[DFT-r2SCAN] ScZrNiRu [F-43m, No. 216]: number of 4d electrons per ruthenium atom in filled states = 7.5, normalized first moment of the occupied Ru 4d projected density of states about E_F = -2.55 eV
[DFT-r2SCAN] DyBCO (DyBCO): number of 2p electrons per oxygen atom in filled states = 5.1, normalized first moment of the occupied O 2p projected density of states about E_F = -2.71 eV
[DFT-r2SCAN] SrPt2InGe [P4/nmm, No. 129]: number of 5d electrons per platinum atom in filled states = 9.1, normalized first moment of the occupied Pt 5d projected density of states about E_F = -3.47 eV, number of 5s electrons per indium atom in filled states = 1.2, normalized first moment of the occupied In 5s projected density of states about E_F = -5.84 eV, number of 5p electrons per indium atom in filled states = 2.2, normalized first moment of the occupied In 5p projected density of states about E_F = -3.30 eV
[r2SCAN+rVV10] K2CaInSb2 [Ibam, No. 72]: number of 3p electrons per potassium atom in filled states = 6.0, normalized first moment of the occupied K 3p projected density of states about E_F = -15.72 eV, number of 5s electrons per indium atom in filled states = 1.5, normalized first moment of the occupied In 5s projected density of states about E_F = -5.07 eV, number of 5p electrons per indium atom in filled states = 1.8, number of 5s electrons per antimony atom in filled states = 1.7
[DFT-r2SCAN] LaPtCuAl2 [P4/nmm, No. 129]: number of 5d electrons per lanthanum atom in filled states = 2.2, normalized first moment of the occupied La 5d projected density of states about E_F = -2.41 eV, number of 4f electrons per lanthanum atom in filled states = 0.2, normalized first moment of the occupied La 4f projected density of states about E_F = -1.92 eV, number of 5d electrons per platinum atom in filled states = 9.0, normalized first moment of the occupied Pt 5d projected density of states about E_F = -3.75 eV
[r2SCAN+rVV10] POBr3 (phosphorus oxybromide) [Pnma, No. 62]: number of 3p electrons per phosphorus atom in filled states = 1.7, band center ε_3p − E_VBM of occupied P states = -4.67 eV, number of 2p electrons per oxygen atom in filled states = 4.9, band center ε_2p − E_VBM of occupied O states = -2.36 eV, number of 4p electrons per bromine atom in filled states = 5.1, band center ε_4p − E_VBM of occupied Br states = -1.63 eV
[DFT-r2SCAN] La3Ir3Ga8 [Immm, No. 71]: number of 4s electrons per gallium atom in filled states = 1.0, normalized first moment of the occupied Ga 4s projected density of states about E_F = -6.72 eV, number of 4p electrons per gallium atom in filled states = 2.1, normalized first moment of the occupied Ga 4p projected density of states about E_F = -3.27 eV
[DFT-r2SCAN] V2Ga3 [P4/m, No. 83]: number of 3d electrons per vanadium atom in filled states = 4.0, normalized first moment of the occupied V 3d projected density of states about E_F = -1.81 eV, number of 4s electrons per gallium atom in filled states = 1.0, normalized first moment of the occupied Ga 4s projected density of states about E_F = -7.31 eV, number of 4p electrons per gallium atom in filled states = 2.3, normalized first moment of the occupied Ga 4p projected density of states about E_F = -4.25 eV
[DFT-r2SCAN] Rb3AuH6 [I4/mmm]: number of 4p electrons per rubidium atom in filled states = 6.0, band center ε_4p − E_VBM of occupied Rb states = -10.97 eV, number of 5d electrons per gold atom in filled states = 9.4, band center ε_5d − E_VBM of occupied Au states = -4.73 eV, number of 1s electrons per hydrogen atom in filled states = 1.4, band center ε_1s − E_VBM of occupied H states = -2.58 eV
[DFT-r2SCAN] La2Pd3PtSn4 [P-4m2, No. 115]: number of 5d electrons per lanthanum atom in filled states = 2.0, normalized first moment of the occupied La 5d projected density of states about E_F = -2.22 eV, number of 4f electrons per lanthanum atom in filled states = 0.2, normalized first moment of the occupied La 4f projected density of states about E_F = -1.74 eV, number of 4d electrons per palladium atom in filled states = 9.3, normalized first moment of the occupied Pd 4d projected density of states about E_F = -3.42 eV
[DFT-r2SCAN] Cu7Ag [Cmmm, No. 65]: number of 3d electrons per copper atom in filled states = 9.8, normalized first moment of the occupied Cu 3d projected density of states about E_F = -2.91 eV, number of 4d electrons per silver atom in filled states = 9.8, normalized first moment of the occupied Ag 4d projected density of states about E_F = -5.50 eV
[r2SCAN+rVV10] CaLa5Se8 [I-4, No. 82]: number of 5d electrons per lanthanum atom in filled states = 1.9, number of 4f electrons per lanthanum atom in filled states = 0.2, normalized first moment of the occupied La 4f projected density of states about E_F = -3.20 eV, number of 4p electrons per selenium atom in filled states = 4.6, normalized first moment of the occupied Se 4p projected density of states about E_F = -4.26 eV